Simulation summary

crystal & symmetry & case & theory & computed width of the largest electronic gap close to E$_F$ [eV] & computed electronic gap between occupied and empty levels [eV] \\
\hline
Ag2Al2Se3Te & C2 & S substituting for Te, 1 in 4 & optB88-vdW & 1.391 & 1.391 \\